{"compound": "(1̄11) facet of monoclinic ZrO₂ hydroxylated to 4.5 bridging OH sites per nm²", "system": "band of the O-H stretch of OH bonded to two Zr (the lower in wavenumber of 2 such; one mode per cell) at the reacting site after the step O-H* + MoO2Cl2 → O-MoO2Cl* + HCl, in-plane cell area of 1.3 nm²", "method": "r2SCAN+rVV10", "remark": "not checked against measurements; the product may have lower forms", "infrared intensity I⊥ (per cell, field perpendicular to the surface plane) [km/mol]": 11}